First-principles data

Within r2SCAN, monoclinic ordered Sc0.25Ga0.75N in Cm is found to have a low-frequency dielectric constant of 11.0.